{"formula": "Au4La3Sr", "sg": "P4/mmm, #123", "case": "neutral missing La atom (site 1 of 3), simulation box of 32 atoms", "xc": "AM05", "DOS near EF (about ±0.4 eV) [states/eV per atom]": 0.805}
{"formula": "Sn3WS5Se3", "sg": "Cm, #8", "case": "substitutional As impurity at the S site (site 1 of 3), 1 in every 10 substituted", "xc": "PBEsol", "remark": "doubtful: the cell isn't fully relaxed", "DOS near EF (about ±0.4 eV) [states/eV per atom]": 0.388}
{"formula": "MnZr10Sb5", "sg": "C2, #5", "xc": "PBEsol", "DOS near EF (about ±0.4 eV) [states/eV per atom]": 0.854, "spin polarisation near the Fermi level [%]": 1.76, "largest on-site spin moment [Bohr magnetons]": 2.099}
{"formula": "Ti4C2SbP", "sg": "P-6m2, #187", "case": "neutral missing P atom, simulation box of 32 atoms", "xc": "r2SCAN", "DOS near EF (about ±0.4 eV) [states/eV per atom]": 0.518}
{"formula": "Cr3Si-type AlMo3", "case": "substitutional Fe impurity at the Mo site, 8.33% Fe-doped", "xc": "HSE06", "DOS near EF (about ±0.4 eV) [states/eV per atom]": 0.405}
{"formula": "TiLaGe3", "sg": "P63/mmc, #194", "case": "neutral missing La atom, simulation box of 30 atoms", "xc": "PBEsol", "DOS near EF (about ±0.4 eV) [states/eV per atom]": 0.462}
{"formula": "NiNa2H4", "sg": "I4/mmm, #139", "xc": "r2SCAN+rVV10", "DOS near EF (about ±0.4 eV) [states/eV per atom]": 0.149}
{"formula": "NiGa15Co16", "sg": "Fm-3m, #225", "xc": "r2SCAN", "DOS near EF (about ±0.4 eV) [states/eV per atom]": 0.584}
{"formula": "Al13Co4", "sg": "Pnnm, #58", "case": "substitutional Si impurity at the Al site (site 8 of 15), 1 in every 78 substituted", "xc": "PBEsol", "DOS near EF (about ±0.4 eV) [states/eV per atom]": 0.325}
{"formula": "Al3Cu2Sc", "sg": "P6/mmm, #191", "case": "neutral missing Cu atom, simulation box of 36 atoms", "xc": "HSE06", "DOS near EF (about ±0.4 eV) [states/eV per atom]": 0.242}
{"formula": "Ga7Ag2Sr3", "sg": "C2/m, #12", "xc": "HSE06", "DOS near EF (about ±0.4 eV) [states/eV per atom]": 0.325}
{"formula": "B20 nickel monosilicide", "case": "substitutional Au impurity at the Si site, 1 in every 16 substituted", "xc": "AM05", "DOS near EF (about ±0.4 eV) [states/eV per atom]": 0.333}
{"formula": "ZnFe2Ba3O9", "sg": "P-3m1, #164", "xc": "OFR2", "DOS near EF (about ±0.4 eV) [states/eV per atom]": 0.262, "spin polarisation near the Fermi level [%]": -35.57, "largest on-site spin moment [Bohr magnetons]": 2.345}
{"formula": "Ti5Se4", "sg": "I4/m", "case": "C substituting for Se, 1 in 12", "xc": "HISS", "DOS near EF (about ±0.4 eV) [states/eV per atom]": 0.434}
{"formula": "ZrCo2Si2", "sg": "I4/mmm, #139", "case": "substitutional Ge impurity at the Si site, 1 in every 10 substituted", "xc": "OFR2", "DOS near EF (about ±0.4 eV) [states/eV per atom]": 0.565}
{"formula": "Ga4Pd8Y", "sg": "C2/m, #12", "case": "neutral missing Pd atom (14-fold site), simulation box of 26 atoms", "xc": "HSE06", "DOS near EF (about ±0.4 eV) [states/eV per atom]": 0.332}
{"formula": "RhBa2", "sg": "P-3m1, #164", "case": "neutral H interstitial, simulation box of 36 atoms", "xc": "r2SCAN", "DOS near EF (about ±0.4 eV) [states/eV per atom]": 0.589}
{"formula": "RuScSr2O6", "sg": "R-3, #148", "case": "neutral antisite Sc on the Sr sublattice, simulation box of 30 atoms", "xc": "PBEsol", "remark": "not the ground state", "DOS near EF (about ±0.4 eV) [states/eV per atom]": 0.254, "spin polarisation near the Fermi level [%]": -44.48, "net spin magnetisation per cell [Bohr magnetons]": 7.998, "largest on-site spin moment [Bohr magnetons]": 1.487}
{"formula": "B3N2As", "sg": "P3m1, #156", "case": "neutral missing B atom (site 3 of 6), simulation box of 48 atoms", "xc": "AM05", "DOS near EF (about ±0.4 eV) [states/eV per atom]": 0.056}
{"formula": "Zn5CuIr2", "sg": "I4/mmm, #139", "case": "substitutional Rh impurity at the Ir site, 1 in every 8 substituted", "xc": "PBEsol", "DOS near EF (about ±0.4 eV) [states/eV per atom]": 0.341}
{"formula": "CuMoTiZr", "sg": "F-43m, #216", "case": "substitutional Ta impurity at the Ti site, 1 in every 8 substituted", "xc": "r2SCAN", "DOS near EF (about ±0.4 eV) [states/eV per atom]": 0.749}
{"formula": "rock-salt gallium monotelluride", "case": "substitutional Cd impurity at the Ga site, 1 in every 16 substituted", "xc": "PBEsol", "DOS near EF (about ±0.4 eV) [states/eV per atom]": 0.368}
{"formula": "PdTi5", "sg": "Cmmm, #65", "case": "substitutional W impurity at the Ti site (site 3 of 3), 5% W-doped", "xc": "HISS", "DOS near EF (about ±0.4 eV) [states/eV per atom]": 0.588}
{"formula": "RhPO5", "sg": "C2/c, #15", "xc": "BEEF-vdW", "DOS near EF (about ±0.4 eV) [states/eV per atom]": 0.555, "largest on-site spin moment [Bohr magnetons]": 0.003}